Simulation summary

r2SCAN-D4//ωB97X-D3(BJ) predicts that the gas-phase dissociative ionization e⁻ + ReCl5 → ReCl4⁺ + Cl + 2 e⁻ (remark: not checked against measurements) has a thermochemical threshold energy at 0 K of 10.83 eV.
B2GP-PLYP-D3(BJ)//ωB97X-D3(BJ) predicts that the gas-phase dissociative ionization e⁻ + EtCHO → CH2CHO + CH3⁺ + 2 e⁻ (parent molecule: propanal) (remark: this method's mean absolute error is over its lab check's limit) has a thermochemical threshold energy at 0 K of 13.26 eV.
r2SCAN-D4//ωB97X-D3(BJ) predicts that the gas-phase dissociative electron attachment e⁻ + Ga(OSiH3) → Ga⁻ + SiH3O (remark: not checked against measurements; an atom's spin-orbit lowering may be too small) has a thermochemical threshold energy at 0 K of 4.48 eV.
r2SCAN-D4//ωB97X-D3(BJ) predicts that the gas-phase dissociative electron attachment e⁻ + RuI2 → RuI⁻ + I (remark: not checked against measurements) has a thermochemical threshold energy at 0 K of 1.33 eV.
B2GP-PLYP-D3(BJ)//ωB97X-D3(BJ) predicts that the gas-phase dissociative ionization e⁻ + ZrEt4 → ZrEt3⁺ (rearranged) + C2H5 + 2 e⁻ (remark: not checked against measurements) has a thermochemical threshold energy at 0 K of 7.87 eV.
r2SCAN-D4//ωB97X-D3(BJ) gives the loss of Br⁻ from BBr3 on gas-phase electron attachment to leave neutral BBr2 (remark: not checked against measurements) a thermochemical threshold energy at 0 K of 0.80 eV.
B2GP-PLYP-D3(BJ)//ωB97X-D3(BJ) predicts that the gas-phase dissociative electron attachment e⁻ + SiCl2(OEt) → SiCl(OEt)⁻ + Cl (remark: not checked against measurements) has a thermochemical threshold energy at 0 K of 2.29 eV.
CCSD(T)//ωB97X-D3(BJ) predicts that the gas-phase dissociative ionization e⁻ + nPrSH → C2H5 + CH2SH⁺ + 2 e⁻ (parent molecule: 1-propanethiol) (remark: not checked against measurements) has a thermochemical threshold energy at 0 K of 11.01 eV.
ωB97M-V//ωB97X-D3(BJ) predicts that the gas-phase dissociative ionization e⁻ + OsOCl → OsCl⁺ + O + 2 e⁻ (remark: not checked against measurements) has a thermochemical threshold energy at 0 K of 14.46 eV.
ωB97M-V//ωB97X-D3(BJ) gives the LiI⁺ + LiI⁻ ion-pair channel in electron collisions with gas-phase [LiI]2 (remark: not checked against measurements) a thermochemical threshold energy at 0 K of 9.46 eV.
r2SCAN-D4//ωB97X-D3(BJ) predicts that the gas-phase dissociative ionization e⁻ + HfCl4(NHMe2) → HfCl4⁺ + HNMe2 + 2 e⁻ (remark: not checked against measurements) has a thermochemical threshold energy at 0 K of 12.27 eV.
r2SCAN-D4//ωB97X-D3(BJ) gives C-atom loss on electron ionization of gaseous C2F (products: CF⁺ + C + 2 e⁻) (parent molecule: fluoroethynyl radical) (remark: not checked against measurements) a thermochemical threshold energy at 0 K of 14.87 eV.